Task: estimate the rev-vdW-DF2 result for SiHN(C(CH₃)(NCH₃))(CH₃) adsorbed on the mixed Co/Si-terminated CoSi(100) surface.
Answer: length of the N–Si bond in the adsorbed state 2.02 Å and length of the Si–H bond in the adsorbed state 1.51 Å